Calculated properties

| compound | space group | system | method | remark | result |
|---|---|---|---|---|---|
| TaSi2 (tantalum silicide) | P6_222 | Ge(i) | PBEsol on r2SCAN geometries | not checked against measurements; it pushes an atom of Si off its site | dissolution energy of Ge, referenced to bulk Ge 4.57 eV |
| Mo | Im-3m | B(i), ground-state site, B–Mo coordination number 6, boron uptake from B2H6 with H2 evolution | PBEsol on rescaled r2SCAN geometries | the same calculation in r2SCAN missed its lab check on heats of solution | heat of solution without zero-point correction 1.72 eV; impurity solution energy after r2SCAN zero-point correction 1.42 eV |
| amorphous porous organosilicate (SiCOH) with a 2:3 molar ratio of methyl groups to silicon (Si27C18O45H54 structural model) | - | one HF molecule, at the minimum-energy site of one simulation cell, centre 2.54 Å from the closest atom of the guest-free glass, closest contact H···O = 1.69 Å | r2SCAN+rVV10 | not checked against measurements; the glass is a bond-switching model | solution energy (relative to the free gas, negative if bound) -0.51 eV; zero-point correction to the dissolution energy 0.07 eV |
| TiSi2 (titanium silicide) | Fddd | Mo(Si) | PBEsol on r2SCAN geometries | not checked against measurements | dissolution energy of Mo with elemental bulk Mo and Si as reference states 1.91 eV |
| TiAlN2 (titanium aluminum nitride) | I4_1/amd | Ag(Ti), alloy with ordered site occupancies | RPBE on r2SCAN geometries | not checked against measurements | dissolution energy of Ag with elemental bulk Ag and Ti as reference states 6.14 eV |
| NiAl intermetallic | Pm-3m | Zr(Ni), element-rich limits at μ_i = μ_i(pure element) or where a vacancy formation energy reaches zero, other compounds neglected | optB86b-vdW on r2SCAN geometries | not checked against measurements | defect formation energy of dissolved Zr, Ni-rich chemical potentials, bulk Zr reference 2.81 eV; defect formation energy of dissolved Zr, Al-rich chemical potentials, bulk Zr reference 1.75 eV |
| an extra W atom in amorphous Ta4N | - | relaxed from the largest voids, mean over sites | PBEsol on r2SCAN geometries | not checked against measurements; a learned potential made the glass | E_sol (ref. bulk W) 0.68 eV |
| Ta4N3 (tantalum nitride) | I4/mmm | Ru(Ta), ordered alloy, ground-state site among the inequivalent ones | optB86b-vdW on r2SCAN geometries | not checked against measurements | dissolution energy of Ru with elemental bulk Ru and Ta as reference states 2.31 eV |
| interstitial Ru in organosilicate glass (SiCOH), CH3/Si = 1/3 | - | net charge +1, Fermi energy at midgap, cell average over ground-state sites | r2SCAN+rVV10 on r2SCAN geometries | not checked against measurements; the glass is a bond-switching model | E_sol (ref. bulk Ru) 4.86 eV; solution energy relative to a free ruthenium atom -1.81 eV |
| MoSi2 | I4/mmm | Au on Si's site | optB86b-vdW on r2SCAN geometries | not checked against measurements; may not be converged with the cell's size | dissolution energy of Au with elemental bulk Au and Si as reference states 2.55 eV |
| Cu | Fm-3m | B trapped at a vacancy, B next to 12 Cu, including the vacancy's formation, B taken from B2H6 with release of H2 | DFT-r2SCAN | not checked against measurements | heat of solution without zero-point correction 1.92 eV; dissolution energy including zero-point vibrational energy 1.50 eV |
| an extra Na atom in organosilicate glass (SiCOH) with one methyl group to each Si | - | charge +1, Fermi level at mid-gap, mean over cells' lowest sites | DD-PBE0 on r2SCAN geometries | not checked against measurements; the glass is a bond-switching model | solution energy relative to a free sodium atom -2.59 eV |
| CoAl | Pm-3m | interstitial Cl, most stable site, Cl next to 4 Co and 2 Al, Cl taken from HCl with release of H2 | r2SCAN+rVV10 on rescaled r2SCAN geometries | not checked against measurements; run without spin, though r2SCAN would give the crystal moments; the small cell strains the interstitial, raising its energy | heat of solution without zero-point correction 8.54 eV; impurity solution energy after r2SCAN zero-point correction 8.57 eV |
| TiN (titanium nitride) | Fm-3m | Co(Ti) | RPBE on r2SCAN geometries | not checked against measurements | dissolution energy of Co with elemental bulk Co and Ti as reference states 3.88 eV |
| a-Si2N2O | - | one He atom, at the minimum-energy site of one simulation cell, centre 3.08 Å from the closest atom of the guest-free glass, closest contact He···O = 3.08 Å | rev-vdW-DF2 on r2SCAN+rVV10 geometries | not checked against measurements; a learned potential made the glass | solution energy (relative to the free gas, negative if bound) -0.07 eV |
| a-C:H with a hydrogen content of 36 at.% (simulation cell C96H54) | - | one Ar atom, at the minimum-energy site of one simulation cell, centre 2.64 Å from the closest atom of the guest-free glass, closest contact Ar···H = 2.68 Å | rev-vdW-DF2 on r2SCAN+rVV10 geometries | not checked against measurements; the glass is a bond-switching model | solution energy (relative to the free gas, negative if bound) -0.24 eV |